one sulfur atom introduced into the amorphous Ti37Al27C36 structure, in one cell, at the highest saddle of the easiest endless path, with nearby atoms Al 2.39, Al 2.41, Ti 2.45, Ti 2.45, Ti 2.55, Al 2.74 Å away by DFT (r2SCAN) (remark: a learned potential made the glass; no mode is imaginary here, as the unstable one also moves the host) → vibrational frequency of S in the fixed host (lowest of three modes) 240 cm⁻¹, vibrational frequency of S in the fixed host (middle of three modes) 276 cm⁻¹, vibrational frequency of S in the fixed host (highest of three modes) 308 cm⁻¹